DFT results

PBE predicts that ZrCoAs (space group F-43m) has a hole effective mass m_h* harmonically averaged over directions of 1.233 m_0, a G_H of 81.72 GPa, an E_VRH of 208.0 GPa, an elastic stiffness coefficient c11 of 271.4 GPa and an elastic stiffness coefficient c12 of 92.94 GPa. rSCAN predicts that β-Li3PO4 has a hole effective mass m_h* harmonically averaged over directions of 3.216 m_0. PBE+D3(BJ) gives W3MoSe4Te3S (space group #6) (strained +1.12% in shear between [100] and [010]) a hole effective mass m_h* harmonically averaged over directions of 1.112 m_0, a strain energy E_s of 0.608 meV per atom and a shear stress of 0.825 GPa. WC gives tetragonal CaCl2 (under an applied pressure of 1.5 GPa) a hole effective mass m_h* harmonically averaged over directions of 2.009 m_0. PBEsol predicts that ferroelectric orthorhombic HfO2 (-0.8% [010] uniaxial strain) has a hole effective mass m_h* harmonically averaged over directions of 2.018 m_0, a strain energy E_s of 0.767 meV per atom and a uniaxial stress (+ tensile, − compressive) of -2.593 GPa. LDA predicts that Sc3InB2N6 (space group C2) (remark: doubtful) has a hole effective mass m_h* harmonically averaged over directions of 1.525 m_0. optB88-vdW gives Ga2AlN3 (space group Immm) (+1% uniaxial strain along [001], other dimensions held) a hole effective mass m_h* harmonically averaged over directions of 0.596 m_0. r2SCAN gives Ag3SiP7 (space group #11) a hole effective mass m_h* harmonically averaged over directions of 0.551 m_0. LDA gives a sheet of SnZnSe2 a hole effective mass m_h* harmonically averaged over directions of 0.765 m_0. PBEsol gives Lu2Ge2O5 (space group #164) a hole effective mass m_h* harmonically averaged over directions of 1.792 m_0. revPBE gives wurtzite SiGe (biaxial ε_∥ = +1.5%, (0001) plane) (remark: doubtful: the gap is so narrow that the bands may be inverted) a hole effective mass m_h* harmonically averaged over directions of 0.156 m_0. PBEsol gives Li9P2N (space group #166) (+3% (10-10) biaxial strain, out-of-plane dimension fixed) a hole effective mass m_h* harmonically averaged over directions of 0.918 m_0, a strain energy E_s of 7.653 meV per atom and a mean in-plane stress (negative in compression) of 2.337 GPa. PBEsol predicts that Cd2Zn6S7Se (space group #8) has a hole effective mass m_h* harmonically averaged over directions of 0.432 m_0. PBEsol gives HfZrSi2O8 (space group #3) a hole effective mass m_h* harmonically averaged over directions of 1.410 m_0. PBEsol predicts that Be3ZnO3Se (space group Pm) (remark: doubtful) has a hole effective mass m_h* harmonically averaged over directions of 0.414 m_0. r2SCAN predicts that GaBP2 (space group P-6m2) (remark: doubtful: the gap is so narrow that the bands may be inverted) has a hole effective mass m_h* harmonically averaged over directions of 0.660 m_0. PBEsol gives hexagonal Gd2O3 (biaxial ε_∥ = +2%, (0001) plane) (remark: doubtful) a hole effective mass m_h* harmonically averaged over directions of 0.990 m_0. r2SCAN gives BaSrHfTiO6 (space group Cm) (+2% uniaxial strain along [001]) (remark: doubtful) a hole effective mass m_h* harmonically averaged over directions of 1.346 m_0. PBE predicts that Ba2ZrSnO6 (space group P4/mmm) has a hole effective mass m_h* harmonically averaged over directions of 1.424 m_0. PBE gives TaNbO5 (space group #11) (under an applied pressure of 16 GPa) a hole effective mass m_h* harmonically averaged over directions of 1.910 m_0. LDA gives LuBiSc2O6 (space group P4/mmm) (remark: doubtful) a hole effective mass m_h* harmonically averaged over directions of 0.899 m_0. mBJ gives InGaO3 II (biaxial ε_∥ = +2%, (0001) plane) a hole effective mass m_h* harmonically averaged over directions of 1.862 m_0. PBE gives BaSrZrTiO6 (space group Pmm2) (+1.5% uniaxial strain along [001]) (remark: doubtful) a hole effective mass m_h* harmonically averaged over directions of 1.354 m_0. GLLB-SC predicts that Mg3ZnS3Se (space group Pmm2) (-3% biaxial strain in the (001) plane, other dimensions held) (remark: doubtful) has a hole effective mass m_h* harmonically averaged over directions of 0.939 m_0. GLLB-SC gives anti-Ruddlesden-Popper Ca4Sb2O (space group I4/mmm) (+0.8% biaxial strain in the (001) plane) a hole effective mass m_h* harmonically averaged over directions of 0.331 m_0. PBE+D3(BJ) predicts that Cd4S3Se (space group #160) (biaxial ε_∥ = +2%, (0001) plane) has a hole effective mass m_h* harmonically averaged over directions of 0.305 m_0. PBEsol gives AlNbO4 (space group Pbcn) (+2.4% biaxial strain in the (001) plane) a hole effective mass m_h* harmonically averaged over directions of 1.449 m_0, a strain energy E_s of 13.86 meV per atom and a mean in-plane stress (negative in compression) of 8.938 GPa. WC gives B1 SrS (+3% uniaxial deformation along [001], cell otherwise fixed) a hole effective mass m_h* harmonically averaged over directions of 0.503 m_0, a strain energy E_s of 8.738 meV per atom and a uniaxial stress (+ tensile, − compressive) of 3.254 GPa. vdW-DF-cx gives Pb2TiSnO6 (space group #25) (biaxial ε_∥ = +1.5%, (010) plane) a hole effective mass m_h* harmonically averaged over directions of 0.616 m_0. PBEsol predicts that SnGeN2 (space group #46) (biaxial ε_∥ = -0.75%, (001) plane) has a hole effective mass m_h* harmonically averaged over directions of 0.570 m_0, a strain energy E_s of 1.313 meV per atom and a mean in-plane stress (negative in compression) of -1.865 GPa. PBE+D3(BJ) gives As2Se3 (space group #12) (-2% [001] uniaxial strain) (remark: doubtful: the k-points may have missed a band edge, or a crossing of bands) a hole effective mass m_h* harmonically averaged over directions of 0.225 m_0. LDA+SOC gives zinc-blende BP (space group F-43m) a hole effective mass m_h* harmonically averaged over directions of 0.282 m_0.